DFT results

## Sc2YAlO6 (space group P-6m2), at 16 GPa
HSE06 results
calculated energy band gap: 5.27 eV

## In2HfSiO7 (space group Cm)
HSE06@PBE results
calculated energy band gap: 4.40 eV

## Pb2BiNbO6 (space group Pmm2)
HSE06@PBE results
calculated energy band gap: 2.40 eV

## h-ScN (space group P63/mmc), input structure: wurtzite (B4)
r²SCAN results
calculated energy band gap: 0.85 eV
measured: ScN (Fm-3m): band gap 0.9 eV